With RPBE, we obtain for Ti substituting for Al at the Σ5 (310)[001] symmetric tilt grain boundary in θ-CuAl2 (one solute atom per 0.91 nm²) (remark: not checked against measurements) a segregation energy from a substitutional site in bulk CuAl2 (negative if bound) (most stable site) of -0.41 eV.